DFT results

| Compound | Case | Method | Remark | Ground-state IAO charge of Si [e] |
|---|---|---|---|---|
| model of the nitrided Si(001)–SiO₂ interface | Si atom (bonded to 3 O at 1.62 to 1.64 Å and 1 Si at 2.36 Å; 0.2 Å into the amorphous SiO2 from the interface) in a stack | HSE | one small model of the interface | 1.46 |